Computed values

1. HCOOH(ads) → HCOO(ads) + H(ads) on chd-precovered (1.2 nm⁻²) Ru(10-15), 1.69 nm² cell, chd: 1,3-cyclohexadiene: r²SCAN+rVV10//rev-vdW-DF2 (remark: the same calculation in rev-vdW-DF2 missed its lab check on clean surfaces' barriers; the clean surface's cell may differ in width) ΔE_a,app (covered − clean), with gas-phase reference states 0.06 eV